Compound	Symmetry	Case	Method	Cutoff frequency for 50% of the phonon heat transport in 100 nm grains [cm^-1]	Cutoff frequency for 90% of the phonon heat transport in 100 nm grains [cm^-1]
CsLaCdTe3	Cmcm	at 300 K	r2SCAN+rVV10	32	98